{"compound": "non-crystalline InGaZnO4", "system": "O atom (bonded to 1 In and 2 Ga; to 1 In, 2 Ga and 1 Zn without the defect; 2.89 Å from the defect) at an O vacancy holding one H (charge +1; as H on metal; the missing O was bonded to 1 In, 1 Ga and 2 Zn; nearest metals Ga at 1.9 Å, In at 2.3 Å, Zn at 2.6 Å, Zn at 3.1 Å and In at 3.6 Å)", "method": "r²SCAN", "remark": "such values missed their lab check; a learned potential made the glass; includes a lasting rearrangement of the glass", "NQCC C_Q for ¹⁷O [MHz]": 5.24, "EFG asymmetry parameter η": 0.53}